First-principles data

Within MACE-MPA-0 (machine-learned potential), Cu3SnO4 (copper tin oxide) in I4mm, no. 107 (remark: doubtful: it includes the strain energy of another functional's geometry) is found to have a SnO–CuO mixing energy (P4/nmm endmembers as reference) of 18.05 meV/atom.